amorphous HfO2 with a surface F density of 6.7 nm⁻², HfCl4 adsorbed on a full inhibitor layer of aniline (bound by aniline → aniline*; 3.3 per nm²), less one molecule per cell,, simulation cell cross-section 1.19 nm² by transition-state theory on r²SCAN+rVV10 (remark: not checked against measurements; it binds more strongly between the inhibitors; one patch of a glass that a learned potential made; the slab has a lower form; with estimated vibrations) => Arrhenius activation energy for molecular desorption (250 °C) 1.31 eV, log10 A (s⁻¹), molecular desorption, 250 °C 17.9, log10(k_des/s⁻¹) for molecular desorption at 150 °C 2.3, log10(k_des/s⁻¹) for molecular desorption at 250 °C 5.3, log10(k_des/s⁻¹) for molecular desorption at 350 °C 7.3
hydroxylated (0001) surface of wurtzite ZnO with 5.6 bridging OH groups per nm², reaction Ru(EtCp)2 → Ru(EtCp)* + EtCp* (Ru(EtCp)2 = bis(ethylcyclopentadienyl)ruthenium) at a full inhibitor layer of aniline (bound by aniline + OH* → C6H6N* + H2O; 4.9 per nm²), less one molecule per cell,, surface cell area 1.44 nm², p = 10 Pa by transition-state theory on rev-vdW-DF2//r²SCAN+rVV10 (remark: not checked against measurements; a structure isn't fully relaxed; a surface atom is drawn up, over an unknown barrier; from a constrained structure, not a true saddle; the final products' energy is unknown; the polar slab has an unscreened field; with estimated vibrations) => log₁₀ of the net reaction rate per surface site (s⁻¹) at 150 °C, side reactions ignored -98.4, log₁₀ of the net reaction rate per surface site (s⁻¹) at 250 °C, side reactions ignored -79.8, log₁₀ of the net reaction rate per surface site (s⁻¹) at 350 °C, side reactions ignored -67.1